DFT results

Formula & Symmetry & Case & Theory & Remark & Result \\
\hline
lead tin telluride PbSn3Te4 & Cmmm, No. 65 & Sb-on-Te substitution (next to 2 Pb and 4 Sn), 1 of 16 replaced & SOGGA & - & substitution energy 0.74 eV \\
cadmium cobalt fluoride CdCo2F6 & P-31m, No. 162 & - & GGA-PBEsol & - & lowest optical phonon frequency at Γ (imaginary shown as negative) 103.6 cm^-1 \\
U2N3 & P-3m1 & - & LDA & - & mean density of states in a window of roughly ±0.4 eV centred on E_F 1.416 states/eV per atom; spin polarization P close to the Fermi level 42.23 %; largest on-site spin moment 0.980 μB \\
BaMgCu & P4/nmm & (101) surface, 7.8 Å film & GGA-PBEsol & - & surface energy γ 0.65 J m⁻² \\
copper zinc chloride Cu2ZnCl4 & I-42m, No. 121 & - & PET-OMat-S (machine-learned potential) & without LO-TO splitting & highest phonon wavenumber at q = 0 (without LO–TO splitting) 267 cm^-1 \\
Ti3Cu2Al4 & C2/m & (010) surface, 4.2 Å film & AM05 & - & work function 4.19 eV \\
BaMgAsH & P3m1, No. 156 & Se-on-As substitution, 1 of 9 replaced & GGA-PBEsol & doubtful: it relaxed to a cell whose proportions differ from the given one's by over 8% & substitution energy -0.07 eV \\
Ca-Ag-Cu-Ga compound Ca2AgCu4Ga3 & C222, No. 21 & Cd-on-Ga substitution (5-fold site), 1 of 9 replaced & LDA & - & mean density of states in a window of roughly ±0.4 eV centred on E_F 0.441 states/eV per atom \\
zirconium selenide Zr2Se3 & R-3, No. 148 & - & PET-MAD-S 1.6 (machine-learned potential) & - & ΔH_f -1.60 eV per atom \\
Sr2MgIn7 & P-4m2 & Sn substituting for In (site 2 of 5), 1 in 28 & r2SCAN+SOC & - & mean density of states in a window of roughly ±0.4 eV centred on E_F 0.273 states/eV per atom \\
barium hafnium arsenide BaHfAs2 & R-3m, No. 166 & (11-20) surface plane, 8.0-Å-thick slab & r2SCAN+SOC & doubtful: it includes the strain energy of another functional's geometry & surface energy γ 0.75 J m⁻² \\
Cs2TcBr4I2 & I4/mmm, No. 139 & (100) surface plane, 11.7-Å-thick slab & GGA-PBEsol & - & surface energy γ 0.11 J m⁻² \\
Ti2PtNiGe2 & Pm & neutral Ti vacancy (site 8 of 8), 48-atom cell, from the pure elements & GGA-PBEsol & - & defect formation energy 4.64 eV \\
Co-Pt compound Co2Pt & C2/m, No. 12 & (100) surface plane, 7.7-Å-thick slab & r²SCAN & - & mean density of states in a window of roughly ±0.2 eV centred on E_F 0.783 states/eV per atom; spin polarization P close to the Fermi level -70.49 %; largest on-site spin moment 2.190 μB \\
tantalum silicide Ta3Si2 & P4/mbm, No. 127 & - & WC & - & mean density of states in a window of roughly ±0.4 eV centred on E_F 0.534 states/eV per atom \\
iron niobium oxide Fe2Nb2O7 & C2/m, No. 12 & (010) surface plane, 12.1-Å-thick slab & r²SCAN & - & surface energy γ 0.51 J m⁻² \\
Ca-Mg-La compound Ca2Mg3La & P4/mmm, No. 123 & - & r²SCAN & - & mean density of states in a window of roughly ±0.4 eV centred on E_F 0.887 states/eV per atom \\
ScCuIn & P63/mmc & (11-20) surface, 4.5 Å film & LDA & - & work function 4.38 eV \\
LiC2HO2 & P-1, No. 2 & (010) surface plane, 9.4-Å-thick slab & HISS & - & calculated electronic band gap 5.23 eV \\
SrTlO2Br & P2_1/m, No. 11 & (010) surface plane, 8.7-Å-thick slab & LAK & - & IP 5.89 eV \\
Ti4Ag3Au3 & Cmmm & - & GGA-PBEsol & - & ΔH_f -0.21 eV per atom \\
Fe5Co6Si & Immm & (001) surface, 5.9 Å film & HSE12s & - & calculated electronic band gap 0.00 eV \\
La2Ti2SiO9 & C2/m, No. 12 & Ce-on-La substitution (19-fold site), 1 of 4 replaced & mBEEF & doubtful: the moment doesn't fit the electron count, so bands are partly filled on this k-mesh & cell spin magnetic moment 0.886 μB; largest on-site spin moment 0.833 μB \\
Zr2SSe3 & Pmn21 & sheet, 2 layers & HSEsol & - & calculated direct band gap 1.180 eV \\